Mg$_2$O$_3$Zn (space group Immm)
functional: r2SCAN
incompressibility: 175 GPa

KLiSn (space group Cmcm)
functional: r2SCAN
incompressibility: 10 GPa

B$_2$Ir$_3$Nd (space group P6/mmm)
functional: PBEsol
incompressibility: 251 GPa

Ge$_4$ScZr (space group Pmmn)
functional: r2SCAN
incompressibility: 100 GPa

Bi$_5$CuS$_8$ (space group C2)
functional: r²SCAN+rVV10
incompressibility: 52 GPa

Sr3Al2O6 (space group Cm)
functional: r2SCAN
incompressibility: 66 GPa

Ge$_2$PdPt (space group P2$_1$/m)
functional: r2SCAN
incompressibility: 145 GPa

As$_3$Ge$_3$Rb (space group Pnma)
functional: r²SCAN+rVV10
incompressibility: 24 GPa

Sc4SbTe3 (space group P-3m1)
functional: r²SCAN+rVV10
incompressibility: 71 GPa

AuPt$_2$Zn$_4$ (space group R$\bar{3}$m)
functional: r2SCAN
incompressibility: 142 GPa

Ga$_4$PSb$_3$ (space group I$\bar{4}$2m)
functional: r²SCAN+rVV10
incompressibility: 63 GPa

AgSbTe (space group Pnma)
functional: r2SCAN
incompressibility: 39 GPa

Th4BS3 (space group Cmmm)
functional: r2SCAN
incompressibility: 113 GPa

Ga$_2$GeS (space group I$\bar{4}$2d)
functional: r2SCAN
incompressibility: 65 GPa

O3-type sodium cobalt oxide
functional: r²SCAN+U
incompressibility: 159 GPa

BaCuF$_7$Zn (space group P2$_1$/c)
functional: r²SCAN+U
incompressibility: 69 GPa